Simulation summary

Crystal & Space group & Case & Method & Remark & Result \\
\hline
As$_3$Se$_4$ & R-3m, No. 166 & two-dimensional crystal, 1 layer & r²SCAN+D3(BJ) & - & electronic density of states near the Fermi level (within about 0.2 eV) 0.410 states/eV per atom \\
MgCdSSe(010) slab & Pm, No. 6 & 18.7 Å film & HSE12 & doubtful: it includes the strain energy of another functional's geometry & surface energy 0.45 J m-2 \\
SrRu$_2$GeAs(100) slab & I4mm, No. 107 & 4.2 Å film & DFT (r2SCAN) & - & vacuum work function 3.96 eV \\
Mg$_4$Pb$_4$Te$_3$SSe$_4$ & P1, No. 1 & - & SevenNet-l3i5 (machine-learned potential) & - & bulk modulus B 43 GPa \\